Simulation summary

wurtzite AlN in P63mc, Mg on Al's site, charge 0, spin 1/2, about C3v symmetry, nucleus: Al with 4 N at 1.89 to 1.90 Å, 4.24 Å from the atom with the most spin, mean of 6 alike; hybrid DFT (HSE06) (remark: the isotropic part lacks core polarization); smallest-magnitude principal component of A(²⁷Al): -0.14 MHz; intermediate-magnitude principal value of the ²⁷Al hyperfine tensor: -1.56 MHz; largest-magnitude principal value of the ²⁷Al hyperfine tensor: -1.77 MHz
alpha-Al2O3, Zr(Al) defect, charge -1, spin 1, about C3 symmetry, nucleus: Al with 6 O at 1.81 to 1.99 Å, 3.63 Å from the atom with the most spin, mean of 3 alike; hybrid DFT (HSE06) (remark: the isotropic part lacks core polarization); smallest-magnitude principal component of A(²⁷Al): 10.7 MHz; intermediate-magnitude principal value of the ²⁷Al hyperfine tensor: 10.8 MHz; largest-magnitude principal value of the ²⁷Al hyperfine tensor: 12.5 MHz